1. CuTaZr [P4/nmm], nitrogen interstitial defect: r2SCAN E_bind (single N interstitial) 3.25 eV, relaxation volume Ω_rel of an interstitial nitrogen atom 7.6 Å³, change in total magnetic moment of the cell on adding one N atom 0.00 μB
2. TiVC [I-42d], interstitial N: r2SCAN E_bind (single N interstitial) 2.55 eV, relaxation volume Ω_rel of an interstitial nitrogen atom 0.2 Å³, change in total magnetic moment of the cell on adding one N atom 0.00 μB